First-principles data

HInTh in Cmcm | DFT-r2SCAN | ρ × λ (worst axis) 41.6 ×10⁻¹⁶ Ω m²
Ca2Ge3InPd4 in P-4m2 | DFT-r2SCAN | ρ × λ (worst axis) 28.7 ×10⁻¹⁶ Ω m²
AlAu2Zn in P4mm | DFT-r2SCAN | ρ × λ (worst axis) 12.7 ×10⁻¹⁶ Ω m²
CuNi6Pt12 in R-3 | DFT-r2SCAN | ρ × λ (worst axis) 15.5 ×10⁻¹⁶ Ω m² | charge-current spin polarization Pj 31 %
Cr5IrRh6 in Immm | DFT-r2SCAN | ρ × λ (worst axis) 15.0 ×10⁻¹⁶ Ω m²
AlMg5 in P1 | DFT-r2SCAN | ρ × λ (worst axis) 12.3 ×10⁻¹⁶ Ω m²
Hf5Zn6Zr in Immm | DFT-r2SCAN | ρ × λ (worst axis) 40.1 ×10⁻¹⁶ Ω m²
Chevrel-phase lanthanum molybdenum sulfide | DFT-r2SCAN | ρ × λ (worst axis) 80.9 ×10⁻¹⁶ Ω m²
MgZrPd4Zn2 in P4/mmm | DFT-r2SCAN | ρ × λ (worst axis) 20.6 ×10⁻¹⁶ Ω m²
Ca3Ga2Zn4 in C2/m | DFT-r2SCAN | ρ × λ (worst axis) 24.8 ×10⁻¹⁶ Ω m²
MnRhTi2 in P4/mmm | DFT-r2SCAN | ρ × λ (worst axis) 40.1 ×10⁻¹⁶ Ω m²
Au2Ga3 in P-3m1 | DFT-r2SCAN | ρ × λ (worst axis) 10.8 ×10⁻¹⁶ Ω m²